{"formula": "RbVO(P2O7)", "sg": "P21/c", "case": "O vacancy, site 4e at 0.04 0.02 0.9, in the growth that favours it most", "xc": "r2SCAN with HSE06 band edges", "remark": "further charges may be stable", "charge-state +2 formation energy (EF at the VB maximum) [eV]": -2.63, "charge-state +1 formation energy (EF at the VB maximum) [eV]": -1.62, "charge-state 0 formation energy (EF at the VB maximum) [eV]": 0.86}
{"formula": "Y2GaTe", "sg": "Cmcm", "case": "(010) surface, ending in Te over Y", "xc": "r2SCAN+rVV10", "mean in-plane tensile surface stress [N/m]": 1.5}